## tetragonal AlRe2 (I4/mmm), 0.2 at.% excess Al
PBEsol + dilute-defect thermodynamics results
remark: the same calculation in r2SCAN missed its lab check on diffusion in compounds; the path's top is no true saddle, so the barrier is a little low
effective activation energy at 300 °C of diffusion by the Re vacancy, formation plus migration (in the basal plane): 4.31 eV